{"compound": "BeCd2HgTe4", "space_group": "No. 121", "method": "GAM", "elastic tensor component C33 [GPa]": 46.69, "elastic tensor component C44 [GPa]": 21.01, "Γ-point frequency of the computational cell's topmost phonon branch [1/cm]": 388.8, "enthalpy of mixing ΔH_mix from the I-42m end members BeCd3Te4 and BeHg3Te4 [meV/atom]": -0.514, "Poisson's ratio from the Hill-averaged bulk and shear moduli": 0.289, "speed of sound (longitudinal, polycrystalline) [km/s]": 3.060}
{"compound": "Ta2Mo2C3", "space_group": "R3m", "method": "r2SCAN+rVV10", "formation energy from the elements [eV per atom]": -0.37}
{"compound": "Li2LaAlO4", "space_group": "No. 121", "method": "r2SCAN+D3(BJ)-ATM", "static dielectric constant ε_0": 13.2}
{"compound": "NaAlS2", "space_group": "No. 115", "method": "PBEsol", "static dielectric constant ε_0": 6.5}
{"compound": "B19 MoIr", "space_group": "No. 51", "system": "uniaxial strain ∥ [001]: -3%, transverse dimensions constant", "method": "MVS", "DOS within ~0.2 eV of E_F [states/eV per atom]": 0.616, "Fermi-surface average of v_F [10⁵ m/s]": 6.372}
{"compound": "Ca3CoO6", "space_group": "No. 12", "method": "HSE06", "DOS within ~0.2 eV of E_F [states/eV per atom]": 0.052, "spin polarization near the Fermi level [%]": -100, "maximum local spin moment [Bohr magnetons]": 1.751}
{"compound": "NaLiAg2HfS4", "space_group": "P-42m", "system": "-2% biaxial strain in the (001) plane", "method": "r2SCAN", "remark": "without LO-TO splitting", "ω_max(Γ) [1/cm]": 428}
{"compound": "BaTa2O6", "space_group": "P-31m", "system": "-1.5% biaxial strain in the (11-20) plane", "method": "SevenNet-l3i5 (machine-learned potential)", "elastic strain energy [meV/atom]": 3.108, "mean biaxial stress (tension positive) [GPa]": -2.066}